| formula | method | remark | log10 k_fwd (s⁻¹) at 200 °C | log10 k_fwd (s⁻¹) at 300 °C | log10 k_fwd (s⁻¹) at 400 °C | base-10 logarithm of the per-site reverse rate constant in s⁻¹ at 300 °C and unit coverages | reactive sticking coefficient at 300 °C (log10) |
|---|---|---|---|---|---|---|---|
| the reaction TaCl5* → TaCl4* + Cl* on Al-terminated Al3Ta(110) | harmonic transition-state theory on r²SCAN+rVV10//rev-vdW-DF2 | the same calculation in rev-vdW-DF2 missed its lab check on barriers; the program warned about an electronic state | 8.9 | 9.6 | 10.1 | 1.6 | 0.0 |